Simulation summary

With detailed balance with unit sticking on rev-vdW-DF2, we obtain for CF3CHCHC(CF3)O/θ-CuAl2(001) (Al-terminated) (remark: this method missed its lab check on binding energies) a desorption rate constant at 200 °C, log10(k/s⁻¹) of -14.9, a desorption rate constant at 300 °C, log10(k/s⁻¹) of -8.8 and a desorption rate constant at 400 °C, log10(k/s⁻¹) of -4.6. Calculations on the gas-phase oxidative addition Pt(CH3)2(cod) + CH3OH → PtH(CH3O)(CH3)2(cod) (cod: 1,5-cyclooctadiene) with ωB97X-D3(BJ) (remark: the path may end in a higher isomer of the product) yield a d(O–H) of the broken bond in the product of 3.67 Å, a MBO(O···H) for the cleaved bond in the product of 0.06, a new Pt–O bond length in the product of 2.11 Å, a Pt–O Mayer bond order in the product (new bond) of 0.55, a new Pt–H bond length in the product of 1.56 Å and a Pt–H Mayer bond order in the product (new bond) of 0.84. With r2SCAN+rVV10, we obtain for wurtzite-structure GaN with 8.33% of its cation sites occupied by Lu ((0001)-oriented film at 0% biaxial strain, single Ga44Lu4N48 special quasirandom structure) (remark: not checked against measurements) an a-axis lattice constant of 3.221 Å and a cell length c of 5.204 Å. Calculations on one CO molecule in amorphous SiO2 network (at rest in the deepest energy well of a single cell, centered 3.34 Å from the closest atom of the undisturbed matrix, with a closest contact of 3.23 Å between C and O) with r2SCAN+rVV10 (remark: a learned potential made the glass) yield a molecular Bader charge of 0.00 e, a bond length r of the molecule of 1.137 Å, a maximum host-atom displacement of 0.03 Å and a ΔE_strain of the amorphous host of 0.00 eV. With ωB97M-V//ωB97X-D3(BJ), we obtain for gaseous WH2Cl2 (name: dichlorodihydridotungsten) (remark: the singlet is spin-contaminated, so the true gap is probably about twice this) an E(singlet) − E(triplet) of 0.27 eV. With binary-encounter-Bethe (BEB) theory on Hartree-Fock orbitals with an ωB97M-V threshold, we obtain for gaseous AgCl(C2H4) (name: chloro(ethylene)silver) (remark: not checked against measurements; Hartree-Fock's electronic state may differ from DFT's) a maximum of the total ionization cross section σ_ion(E) for electron collisions of 13.4 Å² and an electron ionization (EI) cross-section peak energy of 74 eV. With r2SCAN-D4/SMD//B3LYP-D4, we obtain for the aqueous-phase attack of the OH⁻ ion that cleaves the Si–N bond of Si(OH)3-NHSi(OH)3 (a cluster representing silicon nitride) (associative attack at 1 molar etchant, with 3 more water molecules included explicitly) (remark: this method missed its lab check; the change with temperature is unreliable; ωB97M-V's Si-N barriers are far below those from measured etch rates) a base-10 logarithm of the per-bond Eyring rate in s⁻¹ at 80 °C and an etchant concentration of 1 mol L⁻¹ of 5.6. Calculations on Nb2B3 (space group No. 63) (at the r2SCAN equilibrium geometry, lattice constants ordered c < a < b) with DFT-r2SCAN yield a ballistic conductance per unit area across the (001) plane of 0.810 ×10¹⁵ S/m², a ballistic conductance per unit area across the (100) plane of 0.712 ×10¹⁵ S/m², a ballistic conductance per unit area across the (010) plane of 0.561 ×10¹⁵ S/m², a ballistic conductance per unit area across the (110) plane of 0.709 ×10¹⁵ S/m², a ballistic conductance per unit area across the (101) plane of 0.733 ×10¹⁵ S/m² and a ballistic conductance per unit area across the (011) plane of 0.807 ×10¹⁵ S/m². Calculations on a C atom (bonded to 3 C) of gaseous toluene (isolated gas-phase molecule) with r2SCAN+rVV10 yield a shortest C–C bond length of 1.39 Å and a largest bond length d(C–C) of 1.50 Å. With DFT-PBEsol, we obtain for 3-atom W cluster on CH3-covered Si(111) with full coverage of one CH3 on each top-layer Si atom (lowest-lying isomer found, unreacted with the support) (remark: the same calculation in r2SCAN+rVV10 missed its lab check; rests on an intact structure that is metastable against reacting with the surface) a cluster binding energy per atom vs. separated adatoms on the surface (positive = bound) of 3.71 eV, an energy cost of splitting off one atom as an isolated adatom of 5.45 eV, a per-atom energy with the bulk metal as zero of 5.22 eV and a binding energy per atom relative to free atoms (positive = bound) of 3.92 eV. Calculations on the decomposition of chemisorbed or physisorbed Ti(NH3)Cl to surface-bound Ti(NH2)Cl and H on N/Ti-terminated TiN(100) with rev-vdW-DF2 (remark: this method puts whole depositions too far uphill) yield a ΔE_rxn (species adsorbed separately) of -0.81 eV. Calculations on a threefold-coordinated N with a dangling bond (bonded to three Ga) near SiO2/GaN interfaces on polar GaN faces (1.0 Å into the GaN from interface 2, the N face, (000-1), of GaN against SiO2, total charge 0, reaction: N• + H2 → N-H + H) with HISS (remark: one path at one site in one model; the reactants have a lower arrangement; not checked against measurements) yield a forward activation energy of 0.55 eV. With DFT-HSE06, we obtain for interstitial Ni in 3C-SiC (space group F-43m) (with the pure elements as reservoirs) (remark: a lower state may be missing; a hybrid suits this metal reservoir poorly; not checked against measurements) a ΔHf (EF = E_VBM + Eg/2) of 3.48 eV, a stable charge state q at midgap EF of 0.00 e, an E_f(q = +1, EF = E_VBM) of 2.82 eV and an E_f(q = 0, EF = E_VBM) of 3.48 eV. With DFT-PBEsol, we obtain for Ge-substituted Hf0.25Zr0.75O2 (monoclinic, P21/c) with a Ge cation fraction of 6.25% (fully relaxed Zr23Hf7Ge2O64 supercell, one special quasi-random structure) (remark: not checked against measurements) a total energy difference with respect to the polar Pca2_1 polymorph of -48.4 meV per formula unit. With PBE0-D3(BJ) on r2SCAN+rVV10 geometries, we obtain for one Cl2 molecule in OSG (SiCOH) with a Si-CH2-Si to Si-O-Si ratio of 1:3 (Si32C16O48H32 cell) (lowest-energy solute site in one amorphous cell, centred 3.25 Å from the nearest atom of the solute-free host, minimum solute–host separation r(Cl–O) = 2.90 Å) (remark: not checked against measurements; the glass is a bond-switching model; for the intact gas, which may also react with the glass) an E_sol (vs. free gas, < 0 if bound) of -0.60 eV. With harmonic transition-state theory on RPBE//rev-vdW-DF2, we obtain for the reaction Ru(dmpd)2* + H* → Ru(dmpd)* + Hdmpd* on Ru(0001) precovered with 5.0 H per nm² (1.59 nm² cell, Hdmpd: 2,4-dimethyl-1,3-pentadiene, dmpd: 2,4-dimethylpentadienyl) (remark: the search may have missed a lower arrangement of the layer; the barrier may be too low, as DFT didn't follow the whole path; DFT didn't follow the whole path; may be too fast, as any rise to the separated fragments isn't counted) a log₁₀(k1/s⁻¹), forward step, per site with θ = 1 for each adsorbed reactant, T = 200 °C of -1.6, a log₁₀(k1/s⁻¹), forward step, per site with θ = 1 for each adsorbed reactant, T = 300 °C of 1.1 and a log₁₀(k1/s⁻¹), forward step, per site with θ = 1 for each adsorbed reactant, T = 400 °C of 2.9. With RPBE//rev-vdW-DF2, we obtain for the decomposition of surface-bound CNH2 to surface-bound CNH and hydrogen adatom on W(110) (remark: not checked against measurements) a ΔE_rxn (species adsorbed separately) of -0.45 eV. Calculations on the 12 O atoms (those within 4 Å of the defect) at an O vacancy (charge 0; the missing O was bonded to 1 In, 1 Ga and 2 Zn; nearest metals Zn at 1.6 Å, In at 1.9 Å, Zn at 2.3 Å, Ga at 2.5 Å and Zn at 3.2 Å) in amorphous In-Ga-Zn oxide (In:Ga:Zn = 1:1:2) with DFT-r2SCAN (remark: not checked against measurements; a learned potential made the glass; it may ionize in a larger cell; includes a lasting rearrangement of the glass) yield a mean O 1s binding energy shift in the initial-state approximation, relative to the same atoms without the defect of -0.06 eV. Calculations on the reaction OH* + CF3COOH → O2CCF3* + H2O on amorphous HfO2 with 6.7 OH/nm² (surface cell area 1.19 nm², p = 10 Pa) with transition-state theory on optB88-vdW//r2SCAN+rVV10 (remark: r2SCAN+rVV10 missed its lab check on sticking probabilities; an upper limit; no saddle was found; one patch of a glass that a learned potential made; with estimated vibrations) yield a log₁₀ of the net reaction rate per surface site (s⁻¹) at 150 °C, side reactions ignored of 4.4, a log₁₀ of the net reaction rate per surface site (s⁻¹) at 250 °C, side reactions ignored of 4.3, a log₁₀ of the net reaction rate per surface site (s⁻¹) at 350 °C, side reactions ignored of 4.3 and a log₁₀ of the net reaction rate per surface site (s⁻¹) at 450 °C, side reactions ignored of 4.3. Calculations on dissociative electron attachment to gas-phase InCl2Br yielding Cl⁻ and InClBr with ωB97M-V//ωB97X-D3(BJ) (remark: not checked against measurements) yield a thermodynamic threshold (T = 0 K) of 0.09 eV. Calculations on a C_{Al}-V_{Al} pair in corundum (Al2O3) (charge -1, spin 1/2, about C1 symmetry, nucleus: Al with 6 O at 1.84 to 1.98 Å, 1.87 Å from the atom with the most spin) with r2SCAN on HSE06 geometries yield an aluminum-27 nuclear quadrupole coupling eQV_zz/h of -1.72 MHz and a Voronoi atomic spin population ρ of -0.005 electrons. Calculations on gaseous CaH (name: calcium monohydride) with ωB97M-V//ωB97X-D3(BJ) yield an E(cation//cation) − E(cation//neutral) of -0.05 eV and an energy of the optimised anion relative to the vertically formed anion of -0.03 eV. Calculations on the first transition state in the aqueous cleavage of the Si-Cl bond of Si(OSiH3)2(OH)-Cl (a cluster model of SiO2 with leftover Cl) by HF (3 further explicit waters, etchant at 1 mol/L, associative path; at this point: Si-F forms and 2 H transfers) with B3LYP-D4/C-PCM yield a Si-Cl bond distance (bond to the leaving group) of 2.142 Å, a magnitude of the unstable-mode frequency of 211 cm⁻¹, a forming Si–F bond distance of 2.228 Å and an entering group–reaction centre–leaving group angle of 176 degrees. Calculations on an adsorbed Rh atom on Si-terminated RhSi(011) (MnP type) (non-reconstructed surface, lowest-γ termination) with DFT-r2SCAN (remark: this method missed its lab check on pure metals' adatoms; may include the magnetism of the slab's underside; uses lower magnetic states in which it wasn't relaxed) yield a hopping barrier along [100] of 1.47 eV, a total activation energy of diffusion (E_form + E_mig) in the [100] direction, stoichiometric crystal at 300 °C of 2.88 eV, a migration energy perpendicular to [100] of 1.15 eV and an effective diffusion barrier across [100], formation energy plus migration barrier, stoichiometric crystal at 300 °C of 2.56 eV.